DFT results

r2SCAN+SOC predicts that a neutral Se vacancy (site 3 of 4) in SnPt3Se8 in C2/m (24-atom cell, from the pure elements) (remark: doubtful: it includes the strain energy of another functional's geometry) has a ΔE_f of 2.1 eV.
vdW-DF2 predicts that a neutral V_Sc center in Pt2Hf2Sc in P4/mbm (30-atom cell, from the pure elements) (remark: doubtful: it includes the strain energy of another functional's geometry) has a ΔE_f of 1.5 eV.
r2SCAN predicts that the (1 1 0) facet of ZnPt5Co4 in P4/mmm (7.6 Å film) has a DOS within ~0.2 eV of E_F of 0.730 states/eV per atom, a spin polarization near the Fermi level of -45.63 % and a maximum site-projected spin moment of 2.265 μB.
PBEsol predicts that Au3Y2Ca in P4/mmm has a volume per atom of 23 A^3/atom.
r2SCAN predicts that ordered MgZn0.75Cd0.25LaIn in P-43m has a density of 5.918 g/cm3, an average nearest-neighbour interatomic distance of 3.164 Å, an a-axis length of 7.360 Å, an average distance d_avg from Zn to the 8 nearest atoms of 3.175 Å and an average distance d_avg from Cd to the 8 nearest atoms of 3.223 Å.
r2SCAN predicts that a neutral As_Ga center (site 2 of 2) in ordered In0.75Ga0.25As0.875Sb0.125 in Cm (48-atom cell) has a calculated energy separation between the highest filled and lowest empty states of 0.000 eV.
r2SCAN+D3(BJ) predicts that a neutral V_Si center (site 3 of 11) in Ge4Si11C in Pm (32-atom cell) has a DOS within ~0.4 eV of E_F of 0.087 states/eV per atom.
r2SCAN gives the (1 0 0) facet of ordered In0.25Ga0.75 in I4/mmm (10.2 Å film) (remark: doubtful) a DOS within ~0.2 eV of E_F of 0.385 states/eV per atom.
r2SCAN+D4 predicts that a two-dimensional (2D) nanosheet of CaFAt in P4/nmm (2 layers) has an electron affinity χ of 2.2 eV.
HSE06+D3(BJ) gives As substituting for Se in Mo3VS6Se2 in Imm2 (1 in 4) an energy of substitution of 1.8 eV.
r2SCAN gives S substituting for Se in Sc4BiTe2Se in P2/m (1 in 4) an energy of substitution of -0.6 eV.
PBEsol gives a Sc_Pt center (4-fold site) in Pt2Si in P31m (1 in 18) an a-axis length of 6.644 Å, a c-axis lattice parameter of 3.417 Å, an avg. dopant–NN distance (4 neighbors) of 2.684 Å and a relative change in mean atomic volume of 1.337 %.
HISS gives the (1 1 0) facet of Al2CuCoRu2 in P4/mmm (8.2 Å film) a DOS within ~0.2 eV of E_F of 0.284 states/eV per atom.
LDA gives the (10-10) facet of InAgNi2 in P-3m1 (5.8 Å film) a DOS within ~0.2 eV of E_F of 1.039 states/eV per atom.
r2SCAN gives a Sb_Mg center in InAgMg2S4 in I-42m (1 in 10) an a-axis length of 5.801 Å, a c-axis lattice parameter of 11.46 Å, an avg. dopant–NN distance (4 neighbors) of 2.730 Å and a relative change in mean atomic volume of 2.065 %.
PBEsol predicts that a (100) film of VZnGa2 (about 9 Å thick) has a work function of 4.4 eV.
HSE06 gives a neutral V_S center in a sheet of AlSCl (36-atom cell) a calculated largest energy gap near the Fermi level of 3.346 eV and a calculated energy separation between the highest filled and lowest empty states of 3.346 eV.
PET-OMat-S (machine-learned potential) gives the (1 0 0) facet of SnPd2Ti in I4/mmm (8.5 Å film) a surface energy γ of 1.2 J m⁻².
PBEsol+D3(BJ) predicts that P substituting for Te (site 1 of 3) in Cd2Hg2STe3 in Pmm2 (1 in 12) (remark: doubtful: it includes the strain energy of another functional's geometry) has an energy of substitution of 1.0 eV.
r2SCAN+D3(BJ) gives a two-dimensional (2D) nanosheet of AlInTe3 in R3m (2 layers) a DOS within ~0.2 eV of E_F of 0.300 states/eV per atom.
PBEsol gives TiCrP8 in C2 a DOS within ~0.4 eV of E_F of 0.402 states/eV per atom, a spin polarization near the Fermi level of -7.62 %, a maximum site-projected spin moment of 0.300 μB and an excess enthalpy over a mechanical mixture of C2/c CrP4 and C2/c TiP4 of 12.32 meV atom⁻¹.
PBEsol predicts that a (10-10) thin film of Sn2Ca (about 12 Å thick) has an a-axis length of 4.481 Å, a lattice parameter b of 5.062 Å, an average nearest-neighbour interatomic distance of 2.966 Å and a vertical height h between the lowest and highest atoms of 10.95 Å.
LDA gives Ta substituting for Mg in post-perovskite MgGeO3 in Cmcm (1 in 6) (remark: doubtful) a total spin moment per cell of 0.338 μB and a maximum site-projected spin moment of 0.114 μB.
r2SCAN+D3(BJ) predicts that the (1 0 0) facet of Y2CaO2 in I4/mmm (5.8 Å film) (remark: doubtful) has a DOS within ~0.2 eV of E_F of 0.483 states/eV per atom.
HSE06 predicts that NiAl5Ca4O13 in P-42c (middle pair) (remark: doubtful: the cell, or its vacuum, may be too small for this result) has an E_int of the pair (< 0 for attraction) of 0.011 eV.
PBEsol predicts that a C_O center (6-fold site) in ZrBaO3 in I4/mcm (1 in 24) has a total spin moment per cell of 2 μB and a maximum site-projected spin moment of 1.084 μB.
HISS+SOC predicts that the (0 1 0) facet of ordered MgPbSe1.5Te0.5 in P1 (4.2 Å film) has an electron affinity χ of 3.2 eV.
PET-OMAD-S (machine-learned potential) predicts that the (110) surface of CaMgAgGa in F-43m (7.3 Å film) has a surface energy γ of 0.7 J m⁻².
PET-OMAD-S (machine-learned potential) gives BeK2Rb2As2 in R-3m a volume per atom of 36 A^3/atom.
PET-OMat-S (machine-learned potential) gives neutral antisite vanadium on the Cu sublattice in CuAu6V in Pmmm (32-atom cell, from the pure elements) a ΔE_f of 0.6 eV.
r2SCAN predicts that La6SbBi2As3 in C2 (remark: doubtful: it includes the strain energy of another functional's geometry) has an excess enthalpy over a mechanical mixture of C2/m La6SbBi5 and C2/m La6SbAs5 of 25.88 meV atom⁻¹.
PBEsol predicts that PdPt2Co in P4/mmm has a net magnetization of 0.7 μ_B/atom.